Computed values

alpha-Al2O3 (R-3c), Ni on Al's site, charge -2, spin 1/2, about C1 symmetry, nucleus: O with 3 Al at 1.79 to 1.90 Å and 1 Ni at 2.24 Å, 2.24 Å from the atom with the most spin
functional: HSE06
isotropic ¹⁷O HFCC: -25.7 MHz
axial component of the ¹⁷O hyperfine tensor, (A∥ − A_iso)/2: -4.20 MHz
¹⁷O nuclear quadrupole coupling e²Qq/h: 2.49 MHz
quadrupole asymmetry parameter: 0.75
N↑ − N↓ in the atom's Voronoi cell: 0.022 electrons
PAW-sphere s spin population of the atom: 0.003 electrons

baddeleyite (zirconium oxide), Y_Zr, charge +1, spin 1, about C1 symmetry, nucleus: O with 2 Zr at 2.01 to 2.14 Å and 1 Y at 2.17 Å, 2.83 Å from the atom with the most spin
functional: DD-PBE0 on HSE06 geometries
remark: a lower, rearranged state exists
isotropic ¹⁷O HFCC: -3.47 MHz
axial component of the ¹⁷O hyperfine tensor, (A∥ − A_iso)/2: -3.17 MHz
¹⁷O nuclear quadrupole coupling e²Qq/h: -0.80 MHz
N↑ − N↓ in the atom's Voronoi cell: 0.040 electrons

m-hafnium dioxide, (Ca_Hf–W_Hf) defect complex, charge -1, spin 1/2, about C1 symmetry, nucleus: O with 1 W at 2.14 Å and 3 Hf at 2.16 to 2.26 Å, 2.14 Å from the atom with the most spin
functional: PBEsol on HSE06 geometries
isotropic ¹⁷O HFCC: -0.64 MHz
axial component of the ¹⁷O hyperfine tensor, (A∥ − A_iso)/2: -3.77 MHz
¹⁷O nuclear quadrupole coupling e²Qq/h: -1.97 MHz
N↑ − N↓ in the atom's Voronoi cell: 0.034 electrons